LAK on r2SCAN geometries run on amorphous 2:1:2 indium-gallium-zinc oxide, O atom (bonded to 1 In and 3 Zn; 3.34 Å from the defect) at an O vacancy holding one H (charge -1; as H on metal; the missing O was bonded to 1 Ga and 3 Zn; nearest metals Zn at 1.7 Å, Ga at 2.1 Å, Zn at 2.5 Å, Zn at 2.8 Å and In at 2.8 Å) (remark: such values missed their lab check; a learned potential made the glass; it may ionize in a larger cell; metals trap two of the electrons, and in HSE06 such forms are almost never as stable as charge +1) finished: oxygen-17 quadrupolar coupling C_Q = -2.54 MHz
harmonic transition-state theory on optB88-vdW//rev-vdW-DF2 run on *CH₃CNCH₂ → *CH₃CNCH + *H on the Co/Si-terminated CoSi₂(110) facet (remark: the same calculation in rev-vdW-DF2 missed its lab check on barriers) finished: log10(k_1/s⁻¹), forward step, T = 200 °C = 3.9, log10(k_1/s⁻¹), forward step, T = 300 °C = 5.5, log10(k_1/s⁻¹), forward step, T = 400 °C = 6.6, log10 of the reverse rate constant in s⁻¹ at 300 °C, per site at unit coverages = 8.6
RPBE on rescaled r2SCAN geometries run on Ta (Im3̄m), bound vacancy–phosphorus pair (remark: not checked against measurements) finished: log10 of the vacancy concentration per host atom required to trap 50% of the P at 100 °C = -48.8, log10 of the vacancy concentration per host atom required to trap 50% of the P at 400 °C = -27.4, log10 of the vacancy concentration per host atom required to trap 50% of the P at 800 °C = -17.6
PBEsol on HSE06 geometries run on monoclinic ZrO₂ (P2₁/c), complex formed by a H interstitial defect and a Ta substitutional on Zr, charge +1, spin 1/2, about C1 symmetry, nucleus: Ta with 7 O at 2.06 to 2.20 Å and 1 H at 2.36 Å, part of the defect and with the most spin (remark: transition-metal guests' couplings missed their lab check; this charge is never the stable one; the orbital term is left out, and may be large; the isotropic part lacks core polarization) finished: anisotropic hf constant b(¹⁸¹Ta) (defined by A∥ = a + 2b) = -52.4 MHz